Simulation summary

We ran hybrid DFT (HSE06) on ZnCdSn$_{2}$As$_{3}$Sb [P1] (remark: doubtful: it includes the strain energy of another functional's geometry) and found that its enthalpy of mixing ΔH$_{mix}$ from the C2 end members Cd$_{2}$Sn$_{2}$As$_{3}$Sb and Zn$_{2}$Sn$_{2}$As$_{3}$Sb is 5.566 meV per atom.